Simulation summary

GGA-PBEsol gives ZnSnBr6 (R-3) (remark: without LO-TO splitting) a highest optical phonon frequency at Γ of 194 cm^-1.